Relaxed structures from a DFT study of the aqueous cleavage of the Si-N bond of Si(NH2)F2-NHSiH3 (a cluster model of silicon nitride) by HF with H3PO4; 3 further explicit waters, its parts already together

They can include metastable forms and fragments. Learned potentials proposed many of the starting structures.

The reactants' complex (3 F, 16 H, 2 N, 7 O, 1 P and 2 Si atoms, singlet), relaxed in B3LYP-D4 in a continuum of water:
31
pbc="F F F"
N 1.213 -1.577 -0.747
Si 2.39 -0.523 0.073
F 3.421 -1.572 0.699
F 3.215 0.241 -1.051
N 1.655 0.499 1.149
Si 1.905 2.192 1.502
F -0.391 -0.625 2.645
O -1.782 1.99 -2.868
P -0.94 1.312 -1.683
O -0.841 -0.177 -1.883
O 0.562 1.844 -1.868
O -1.549 1.829 -0.416
O -2.263 0.135 1.38
O -2.459 -1.791 -0.413
O -0.342 -2.845 1.128
H 1.64 -2.235 -1.413
H 0.668 -2.157 -0.034
H 0.925 0.052 1.748
H 2.894 2.717 0.535
H 2.423 2.358 2.882
H 0.628 2.93 1.387
H -1.404 -0.183 1.981
H -1.504 1.72 -3.761
H 0.467 -1.027 -1.264
H 0.671 2.801 -1.73
H -1.956 0.854 0.722
H -2.483 -0.644 0.784
H -3.29 -2.041 -0.843
H -1.947 -1.253 -1.071
H -1.177 -2.706 0.634
H -0.347 -2.119 1.798

The products' complex (3 F, 16 H, 2 N, 7 O, 1 P and 2 Si atoms, singlet), relaxed in B3LYP-D4 in a continuum of water:
31
pbc="F F F"
N -2.118 -0.443 -0.157
Si -1.863 -0.805 1.734
F -3.001 -1.966 1.562
F -1.799 -1.073 3.383
N 1.711 0.798 2.353
Si 0.856 2.343 2.82
F -2.365 0.733 1.982
O 2.049 0.381 -2.636
P 1.493 0.376 -1.154
O 2.499 1.055 -0.274
O 0.122 1.235 -1.201
O 1.035 -1.005 -0.748
O 0.453 -0.866 -4.315
O -0.265 -1.124 1.547
O -0.788 -2.238 -2.281
H -1.508 0.317 -0.494
H -3.083 -0.161 -0.353
H 2.445 0.516 3.015
H 1.918 3.348 3.011
H 0.114 2.051 4.06
H -0.026 2.652 1.682
H 1.043 0.001 2.266
H 0.244 2.187 -1.351
H 2.15 0.891 1.393
H 1.446 -0.075 -3.309
H -0.093 -1.411 -3.694
H -0.173 -0.262 -4.744
H -0.066 -1.889 -1.696
H -1.918 -1.25 -0.766
H 0.172 -1.115 0.647
H -0.682 -3.201 -2.282

An intermediate (3 F, 16 H, 2 N, 7 O, 1 P and 2 Si atoms, singlet), relaxed in B3LYP-D4 in a continuum of water:
31
pbc="F F F"
N 0.222 2.991 -0.475
Si -0.874 1.436 -0.23
F -0.426 1.404 1.415
F -2.19 2.417 0.165
N -1.974 -0.12 0.05
Si -2.985 -0.708 -1.331
F -1.32 1.486 -1.856
O 1.182 0.103 -3.062
P 1.285 -0.364 -1.659
O 2.799 -0.346 -1.213
O 0.77 -1.857 -1.536
O 0.526 0.436 -0.576
O 0.983 -0.627 2.538
O -0.216 -2.37 0.837
O 3.361 -0.928 1.258
H -0.265 3.856 -0.221
H 1.076 2.952 0.09
H -2.59 0.086 0.846
H -2.088 -1.125 -2.421
H -3.916 0.367 -1.719
H -3.738 -1.873 -0.813
H 0.519 3.095 -1.451
H 4.019 -0.31 1.612
H -1.388 -0.91 0.378
H 0.437 -2.117 -0.622
H 0.901 -0.629 3.503
H -0.395 -3.267 1.154
H 0.246 -1.889 1.567
H 2.544 -0.781 1.798
H 0.495 0.163 2.219
H 2.998 -0.57 -0.243

The reactants' complex (3 F, 16 H, 2 N, 7 O, 1 P and 2 Si atoms, singlet), relaxed in B3LYP-D4 in a continuum of water:
31
pbc="F F F"
N -0.033 -0.25 2.031
Si -1.613 -1.051 1.882
F -2.593 -0.113 2.724
F -1.548 -2.405 2.718
N -1.994 -1.292 0.287
Si -2.993 -2.49 -0.505
F 1.006 -1.103 -1.851
O 0.521 2.819 -1.863
P -0.387 1.984 -0.888
O -1.731 2.838 -1.021
O 0.128 2 0.531
O -0.645 0.585 -1.431
O 2.989 2.041 -1.922
O 2.859 1.294 0.682
O 2.051 -1.427 0.634
H 0.752 -0.816 1.608
H -0.008 0.673 1.489
H 1.731 -1.462 -0.295
H -3.561 -3.358 0.551
H -2.177 -3.295 -1.446
H -4.079 -1.825 -1.262
H 0.317 -0.36 -1.673
H 1.491 2.508 -1.924
H -2.461 2.511 -0.469
H 0.227 -0.035 3.003
H 3.07 1.699 -0.991
H 3.107 1.266 -2.494
H 1.936 1.627 0.717
H 2.752 0.321 0.72
H 2.458 -2.287 0.818
H -1.575 -0.593 -0.359

An intermediate (3 F, 16 H, 2 N, 7 O, 1 P and 2 Si atoms, singlet), relaxed in B3LYP-D4 in a continuum of water:
31
pbc="F F F"
N -0.832 2.039 0.698
Si -0.657 0.842 2.207
F -0.439 -0.107 3.574
F -1.753 1.772 2.98
N -1.068 -0.527 1.236
Si -1.513 -2.099 1.883
F 0.899 1.371 2.312
O 3.103 0.355 -1.214
P 1.643 -0.182 -1.36
O 1.785 -1.169 -2.562
O 0.598 0.869 -1.54
O 1.364 -1.05 -0.067
O -1.876 -0.333 -1.753
O -0.486 -2.242 -3.155
O 3.303 1.916 0.844
H -1.798 2.104 0.357
H -0.253 1.739 -0.109
H 0.494 -0.871 0.394
H -0.332 -2.782 2.457
H -2.578 -2.017 2.91
H -2.016 -2.886 0.731
H -2.561 0.187 -2.199
H 3.221 0.99 -0.424
H -1.509 -0.345 0.327
H -1.07 0.234 -1.751
H -1.119 -1.613 -2.725
H -0.547 2.994 0.938
H -0.69 -2.209 -4.103
H 0.904 -1.615 -2.843
H 3.3 2.855 0.6
H 2.483 1.784 1.357

An intermediate (3 F, 16 H, 2 N, 7 O, 1 P and 2 Si atoms, singlet), relaxed in B3LYP-D4 in a continuum of water:
31
pbc="F F F"
N -0.18 3.199 -1.448
Si -1.714 2.43 -0.801
F -1.665 3.493 0.482
F -3.116 3.009 -1.352
N -1.792 1.036 0.384
Si -2.677 -0.492 -0.091
F -1.592 1.302 -2.033
O 1.979 1.763 -0.71
P 1.815 0.385 -0.138
O 3.191 -0.016 0.546
O 1.602 -0.618 -1.356
O 0.681 0.208 0.861
O 0.408 -2.278 1.839
O 0.612 -3.003 -0.782
O 3.148 -2.329 1.82
H -0.153 3.213 -2.475
H -0.037 4.16 -1.115
H -2.126 1.379 1.294
H -1.778 -1.279 -0.946
H -3.922 -0.092 -0.773
H -2.956 -1.177 1.187
H 0.687 2.641 -1.151
H 2.177 -2.463 1.932
H -0.77 0.728 0.587
H 1.223 -1.523 -1.127
H -0.248 -2.393 2.542
H 0.406 -2.902 0.178
H -0.249 -3.097 -1.217
H 3.444 -3.058 1.254
H 0.41 -1.316 1.592
H 3.194 -0.909 1.016

An intermediate (3 F, 16 H, 2 N, 7 O, 1 P and 2 Si atoms, singlet), relaxed in B3LYP-D4 in a continuum of water:
31
pbc="F F F"
N 0.991 2.8 -1.537
Si 0.844 1.583 -0.066
F 2.267 0.822 -0.53
F 1.664 2.687 0.891
N 0.667 0.418 1.458
Si 1.994 -0.764 1.814
F -0.658 2.273 0.31
O -4.377 -0.845 0.561
P -3.022 -0.243 0.432
O -3.029 1.165 1.205
O -2.475 -0.039 -0.971
O -1.915 -1.047 1.272
O -0.037 0.415 -1.12
O 0.911 -1.95 -1.816
O -0.764 -3.081 0.106
H 1.96 2.894 -1.86
H 0.438 2.507 -2.349
H 0.546 1.025 2.279
H 1.59 -1.467 3.051
H 3.235 0 2.035
H 2.088 -1.708 0.69
H 1.851 -2.118 -1.64
H 0.404 -0.438 -1.4
H -2.222 1.69 1.018
H -1.081 0.249 -1.059
H 0.672 3.741 -1.286
H -1.524 -1.85 0.798
H -0.23 -0.1 1.4
H 0.775 -2.18 -2.75
H -0.182 -2.747 -0.614
H -1.382 -3.691 -0.325

An intermediate (3 F, 16 H, 2 N, 7 O, 1 P and 2 Si atoms, singlet), relaxed in B3LYP-D4 in a continuum of water:
31
pbc="F F F"
N 1.714 1.071 1.541
Si 0.387 -0.344 1.556
F -0.816 -1.556 1.644
F 0.388 -0.222 3.186
N 1.414 -1.387 0.678
Si 1.057 -2.996 0.127
F 2.175 1.489 -1.302
O -3.159 0.6 0.339
P -1.743 0.82 -0.287
O -0.67 0.766 0.856
O -1.822 2.319 -0.707
O -1.418 -0.142 -1.38
O 0.969 -0.183 -2.453
O -3.518 -1.8 1.237
O 0.403 3.516 -1.123
H 1.983 1.32 0.577
H 2.572 0.818 2.042
H 1.629 0.715 -1.844
H 0.835 -3.945 1.246
H -0.127 -3.052 -0.764
H 2.246 -3.448 -0.64
H -2.577 -1.959 1.45
H 0.036 -0.19 -2.071
H -3.361 -0.35 0.649
H 1.101 2.829 -1.229
H 1.36 1.926 1.982
H 0.407 4.021 -1.951
H 2.324 -1.037 0.383
H -3.738 -2.449 0.55
H 0.88 0.056 -3.39
H -0.931 2.791 -0.902

An intermediate (3 F, 16 H, 2 N, 7 O, 1 P and 2 Si atoms, singlet), relaxed in B3LYP-D4 in a continuum of water:
31
pbc="F F F"
N -1.235 2.105 -0.025
Si -0.292 0.939 1.206
F 0.647 -0.061 2.187
F -1.104 1.671 2.503
N -1.562 -0.349 0.981
Si -1.657 -1.699 2.074
F 0.904 2.192 1.344
O 3.011 -0.578 -0.076
P 1.66 -0.575 -0.81
O 1.945 -0.237 -2.307
O 0.648 0.415 -0.285
O 1.13 -2.044 -0.709
O -1.344 -1.678 -1.411
O -0.307 -0.32 -3.576
O 3.462 1.423 1.353
H -2.122 2.439 0.364
H -1.45 1.639 -0.911
H 0.166 -2.109 -1.018
H -0.55 -2.654 1.834
H -1.657 -1.347 3.519
H -2.938 -2.406 1.797
H -2.034 -2.356 -1.465
H 3.246 0.269 0.509
H -2.493 0.062 0.869
H -1.513 -1.15 -0.56
H -0.845 -0.766 -2.878
H -0.682 2.936 -0.253
H -0.708 0.555 -3.694
H 1.096 -0.22 -2.883
H 4.018 2.084 0.911
H 2.56 1.821 1.407
